DFT results

InNaO (space group P4/mmm, tetragonal) / PBEsol / D(E) averaged from about 0.2 eV below to about 0.2 eV above E$_{F}$: 0.217 states/eV per atom / average electron speed at the Fermi level: 5.916 10⁵ m/s
GaBNAs (space group R3m, rhombohedral) / PBEsol / E$_{form}$: -0.32 eV per atom
Ga$_{2}$LuAlO$_{6}$ (space group R3, rhombohedral) / PBE / computed min. direct gap: 3.429 eV
ZrCo$_{6}$Ge$_{6}$ (space group P6/mmm, hexagonal), -1.6% biaxial strain in the (11-20) plane / PBE+SOC / D(E) averaged from about 0.4 eV below to about 0.4 eV above E$_{F}$: 0.656 states/eV per atom
V$_{4}$Ni$_{2}$O$_{9}$F$_{3}$ (space group Amm2, orthorhombic) / PBE+U / unit-cell parameter a: 9.172 Å / b-axis lattice constant: 6.200 Å / c: 6.932 Å
AlB5As6 (space group P-6m2) / PBE+D4 (remark: doubtful: it includes the strain energy of another functional's geometry) / E$_{form}$: 0.67 eV per atom
fluorite-type PtSn2 (space group Fm-3m) / PBE / lowest ω$_{opt}$(Γ) (< 0 if imaginary): 121.0 cm-1
TiNb$_{2}$TaO$_{8}$ (space group Pm, monoclinic) / LDA / D(E) averaged from about 0.4 eV below to about 0.4 eV above E$_{F}$: 0.511 states/eV per atom / maximum atom-resolved spin moment: 0.001 μB